DFT results

formula, symmetry, case, functional, remark, result, lab value
CdZn5Se4Te2, "P31m, No. 157", -0.8% biaxial strain in the (0001) plane, DFT-HSE06, -, computed VBM–CBM gap 1.90 eV, -
C10H6S2, "P-1, No. 2", at 0.5 GPa, SCC-DFTB+LJ (tight binding), doubtful, conduction-band effective mass 5.91 m_e, -
Fe2AgGa3, P4/mmm, on the lattice of Fe2AgAl3, PBEsol+SOC, -, magnetization M 0.12 μ_B/atom, -
Na3FeO4, "I4/mmm, No. 139", -, DFT (LDA), not the ground state; doubtful: it includes the strain energy of another functional's geometry, heat of formation -1.49 eV atom⁻¹, -
Ca2Fe2Pb2C, "C2/m, No. 12", -, DFT-PBEsol, -, mean bond length between the Pb site and its 3 nearest neighbours 2.571 Å, -
Y2V2CSi2, "C2/m, No. 12", -, PET-OMat-S (machine-learned potential), -, atomic volume 16.9 Å3/atom, -
VSnO2, "R-3m, No. 166", -, DFT-HSE06, -, heat of formation -1.92 eV atom⁻¹, -
LaLuAl2O6, P4/mmm, -, DFT-r2SCAN, -, atomic volume 10.3 Å3/atom, -
Cs3NiO2, P42/mnm, -, DFT-PBEsol, -, atomic volume 26.4 Å3/atom, -
NbW3S5Te3, "P3m1, No. 156", +1.5% biaxial strain in the (0001) plane, rev-vdW-DF2, -, atomic volume 21.3 Å3/atom, -
RuIr3, "Pm-3m, No. 221", -, SevenNet-0 (machine-learned potential), -, atomic volume 14.4 Å3/atom, -
Bi2Se3, "C2/m, No. 12", -, sX-LDA, -, computed smallest direct gap 0.820 eV, "Bi2Se3 (tetradymite, R-3m): band gap = 0.27 eV (298 K)"
HNiS2, Pmn21, -, rev-vdW-DF2, -, atomic volume 14.4 Å3/atom, -
ordered Zr0.5Ti1.5Ge, "Fmm2, No. 42", +0.8% uniaxial strain along [100], DFT-PBEsol, -, electronic density of states near the Fermi level (within about 0.2 eV) 0.636 states/eV per atom; elastic strain energy 0.757 meV/atom; longitudinal stress in uniaxial tension (+) or compression (−) 1.599 GPa, -
CoMn2VO6, "P1, No. 1", on the lattice of CoMn2NbO6, DFT-r2SCAN, doubtful, magnetization M 0.20 μ_B/atom, -
Ba3Sc2Bi4, "C2/m, No. 12", +1.5% biaxial strain in the (100) plane, TASK, -, computed VBM–CBM gap 1.08 eV, -
C10H8N2O2Se, "P-1, No. 2", -, rVV10, -, B_0 15 GPa, -
MnGeO2, "Cmc21, No. 36", -, r2SCAN+rVV10, -, atomic volume 13.3 Å3/atom, -
NiMnSb2O8, "Cmmm, No. 65", -, DFT-r2SCAN, -, magnetization M 0.42 μ_B/atom, -
CBrN, "Pmmn, No. 59", +0.8% biaxial strain in the (010) plane, optB88-vdW, -, computed VBM–CBM gap 4.95 eV, -
Cd3Sn2Se3TeS, "Cm, No. 8", -, PET-OMat-S (machine-learned potential), -, lowest zone-center optical phonon frequency (negative if imaginary) 22.03 cm^-1, -
In4Al2Sb3As3, P-4m2, +1.2% biaxial strain in the (001) plane, M08-HX, -, threshold energy for strong absorption (10 per micrometer) 3.358 eV; reflectance at 589 nm 23.77 %; refractive index n (λ = 589 nm) 2.903; refractive index n (λ = 193 nm) 3.511; k at 193 nm 3.056, -
Au2SnSb2, R-3m, -, DFT-r2SCAN, -, computed VBM–CBM gap 0.00 eV, -
SrMgAl3, "I-4m2, No. 119", -, DFT-HSE06, -, lowest zone-center optical phonon frequency (negative if imaginary) 119.7 cm^-1, -